{"formula": "hydroxyl-covered α-Al2O3(0001) surface bearing 15.3 bridging OH groups nm⁻²", "case": "reaction O-H* + O-AlMe(OiPr)* → (O)2Al(OiPr)* + CH4 (later ligand exchange; following O-H* + AlMe2(OiPr) → O-AlMe(OiPr)* + CH4; the grafted Al is bonded to one O and one OH of the surface), periodic surface cell, 1.37 nm²", "xc": "r2SCAN+rVV10", "Bader atomic charge Q(O) of the reacting atom in the transition-state structure [e]": -1.59, "Bader atomic charge Q(H) of the reacting atom in the transition-state structure [e]": 0.45, "Bader atomic charge Q(Al) of the reacting atom in the transition-state structure [e]": 2.57, "Bader atomic charge Q(C) of the reacting atom in the transition-state structure [e]": -0.58}
{"formula": "H/Si(001)-(2×1) with ε∥ = +1.5%", "case": "neutral Ge atom on Si's site, periodic surface cell, 2.44 nm²", "xc": "r2SCAN+rVV10", "remark": "this method missed its lab check", "E_seg(9→6), negative = favourable [eV]": 0.00}
{"formula": "W(110) (clean surface)", "case": "MoCl5 adsorbed on a full inhibitor layer of HCOOH (bound by HCOOH → CHO2* + ½ H2; 7.4 per nm²), less one molecule per cell,, simulation cell cross-section 1.48 nm²", "xc": "r2SCAN+rVV10", "remark": "not checked against measurements", "energy change on adsorption of the intact molecule (negative if bound) [eV]": -2.30}
{"formula": "dissociation of adsorbed NO into adsorbed N and adsorbed O on Si-terminated RhSi(011) with the MnP structure (b < a < c setting)", "xc": "rev-vdW-DF2", "TS N···O distance (bond cleavage) [Å]": 1.88, "TS imaginary mode frequency with a frozen slab (absolute value) [1/cm]": 349, "net adsorbate charge at the transition state from Bader analysis [e]": -1.97, "ZPE correction to E_a,fwd [eV]": -0.04}
{"formula": "transition state of the gas-phase abstraction Ru(cymene)(tmm) + OH → Ru(cyclo[C(C(CH3)2)CHCHC(CH3)CHCH])(tmm) + H2O", "case": "doublet path; cymene: p-cymene, tmm: trimethylenemethane", "xc": "ωB97X-D3(BJ)", "unsigned imaginary frequency ν_i [1/cm]": 1594, "length of the additional Ru-O bond between the two reactants [Å]": 2.15, "Ru–O Mayer BO (additional inter-reactant bond)": 0.45, "net charge of the first reactant fragment from Hirshfeld population analysis [e]": 0.17, "net unpaired spin population on the atoms from the first reactant": 0.92}
{"formula": "Mo(110) (clean surface)", "case": "reaction Mo(CO)6 → Mo(CO)5* + CO* at a full inhibitor layer of benzenethiol (bound by PhSH → C6H5* + S* + ½ H2; 2.0 per nm²), simulation cell cross-section 1.54 nm²", "xc": "rev-vdW-DF2//r2SCAN+rVV10", "remark": "not checked against measurements", "ΔE_TS (vs. separated reactants) [eV]": 0.23, "activation energy from the adsorbed state [eV]": 0.64, "change in transition-state energy on inhibition, inhibited minus uninhibited, most favourable site on each surface [eV]": 4.85, "E(adsorbed products) − E(separated reactants) [eV]": -1.07}
{"formula": "MoP", "sg": "P-6m2", "case": "free-standing 1.68 nm thick (10-10) film, 12 atomic layers, unlike faces with the top one P-terminated", "xc": "PBEsol on rescaled r2SCAN geometries", "Fermi-level DOS per atom [states/(eV atom)]": 0.515}
{"formula": "HCl adsorbed on the Rh (111) facet", "xc": "detailed balance with unit sticking on optB88-vdW//rev-vdW-DF2", "remark": "the same calculation in rev-vdW-DF2 missed its lab check on binding energies", "log10 of the thermal desorption rate constant k_des in s⁻¹ at 200 °C": 10.5, "log10 of the thermal desorption rate constant k_des in s⁻¹ at 300 °C": 10.9, "log10 of the thermal desorption rate constant k_des in s⁻¹ at 400 °C": 11.3}
{"formula": "reaction RuO(dmbd)* → Ru(dmbd)* + O* on Ru(10-11)", "case": "dmbd: 2,3-dimethylbutadiene", "xc": "harmonic transition-state theory on rev-vdW-DF2", "remark": "this method missed its lab check on barriers; the barrier may be far too high, as the path may not begin at the reactant's lowest pose", "log10 k_fwd (s⁻¹) at 200 °C": 9.0, "log10 k_fwd (s⁻¹) at 300 °C": 9.9, "log10 k_fwd (s⁻¹) at 400 °C": 10.5, "log10 of the backward rate constant in site⁻¹ s⁻¹ at 300 °C and unit coverages": 7.9}
{"formula": "amorphous Si3N4 surface with 4.3 NH2 nm⁻² and 4.3 NH nm⁻²", "case": "reaction [C2H3O2]* + Mo(C6H6)2 → [C2H3O2]Mo(C6H6)* + C6H6 at a full inhibitor layer of acetic acid (bound by AcOH + NH2* → C2H3O2* + NH3; 4.3 per nm²), simulation cell cross-section 1.16 nm²", "xc": "optB88-vdW//r2SCAN+rVV10", "remark": "not checked against measurements; from a constrained structure, not a true saddle; its edge-sharing tetrahedra may be unusually reactive; one patch of a glass that a learned potential made; the slab has a lower form; the true top may be higher", "activation energy from the adsorbed state [eV]": 0.82}
{"formula": "gaseous ZnMeBr", "case": "name: bromo(methyl)zinc", "xc": "ωB97M-V//ωB97X-D3(BJ)", "remark": "not checked against measurements", "adiabatic ionization energy [eV]": 10.14, "adiabatic EA [eV]": 0.24, "anion vertical detachment energy [eV]": 1.32}
{"formula": "monoclinic (P21/c) HfO2 with Al on 6.25% and Y on 6.25% of cation sites and compensating vacancies on 3.12% of O sites", "case": "stress-free, Hf28Al2Y2O62 SQS supercell, one configuration", "xc": "HSE06 hybrid DFT", "remark": "not checked against measurements", "⟨ε_∞⟩": 4.11}